Simulation summary

Crystal; Space group; Case; Theory; Shear modulus [GPa]; Young's modulus [GPa]
ScRh2Si2; I4/mmm; -; r²SCAN; 88; 226
CrMoVScC4; P3m1; non-spin-polarized; r²SCAN; 152; 388
Na5KO3; R-3m; -; r2SCAN+rVV10; 13; 32
PdCs2TeO5; C2/m; -; r²SCAN; 31; 80
BaAg2S2; P-3m1; -; r2SCAN+rVV10; 20; 53
Sn6NiLu2; Cmmm; -; GGA-PBE; 36; 91
Co2YB2; I4/mmm; -; r²SCAN; 114.6; 276
Rb2K2AuSb; P-6m2; -; r2SCAN+rVV10; 8; 21
SnNi2Np2; P4/mbm; -; r²SCAN; 33; 88
Rh2ErSi; R-3m; -; GGA-PBE; 74.7; 194
Ti7Pt2B10; Cmmm; -; GGA-PBE; 183; 435
CdSeS; P213; -; r²SCAN; 24; 63
Ir2RhYB2; Cmmm; -; r²SCAN; 126; 323
In5IrLu; I4mm; non-spin-polarized; r²SCAN; 31.4; 82.8
CaCuN; P42/mmc; -; r²SCAN; 53; 137
PdMg3; Pnma; -; GGA-PBE; 19; 52
Bi4CdLa2; I-4m2; non-spin-polarized; r²SCAN; 19; 51
TlSbSe2; P2_1/m; -; r2SCAN+rVV10; 15; 39
RhBiSb; P21/c; -; r²SCAN; 55; 140
barium iron tantalate; Fm-3m; -; r2SCAN+U; 95; 239
YPt2In; P63/mmc; -; GGA-PBE; 36.1; 99
UAuO4; P2_1/c; -; r²SCAN; 32; 87
Zn5NiLa2; P2_1/m; -; GGA-PBE; 23.9; 64
potassium tetrafluoroargentate(III); I4/mcm; -; r²SCAN; 10; 26